LC-ωPBE-D3(BJ)/SMD//B3LYP-D4 gives the reaction of the OH⁻ ion with SiH(GeH₃)(OH)-H (a cluster model of SiGe) in water that breaks the Si-H bond (microsolvated by 3 extra waters, 1 mol/L etchant, associative route) (remark: this method missed its lab check) a G_rel of the reactant complex (RC) at 25 °C, with the infinitely separated reactants set to zero of -9.8 kJ/mol, a relative Gibbs energy of TS1 (Si-O formation, 25 °C, separated reactants taken as zero) of 49.3 kJ/mol, a ΔG(INT1, adduct) at 25 °C relative to separated reactants of 17.2 kJ/mol, a ΔG(isolated reactants → transition state 2) for cleavage of the Si–H bond at 25 °C of 49.3 kJ/mol, a G(INT2) − G(separated reactants) at 25 °C (bond broken, new group on the center) of 21.8 kJ/mol and a Gibbs free energy of TS3 (H transfer) relative to the separated reactants at 25 °C of 29.4 kJ/mol.